DFT results

We ran HSE06, as a correction to r2SCAN+rVV10 on the (10-110) surface plane of lead tin telluride (Pb4SnTe5) (#166) and found that its ionization energy (HSE06) is 4.53 eV and its hybrid-functional (HSE06) electron affinity at the most stable facet is 3.61 eV.
We ran HSE06, with the vacuum from r2SCAN+rVV10 on the (0001) surface plane of Br2CsHgNO3 (#194) and found that its ionization energy (HSE06) is 6.73 eV and its hybrid-functional (HSE06) electron affinity at the most stable facet is 2.38 eV.